Simulation summary

1. amorphous InGaZnO4, O atom (bonded to 4 In; 2.68 Å from the defect) at interstitial H (charge -1; as H on metal; nearest metals Zn at 1.7 Å, In at 1.8 Å, Zn at 2.8 Å, In at 2.8 Å and Ga at 2.9 Å): HSE06 on r2SCAN geometries (remark: such values missed their lab check; a learned potential made the glass; usually not the lowest form at this charge) ¹⁷O quadrupole coupling C_Q (eQV_zz/h) 3.07 MHz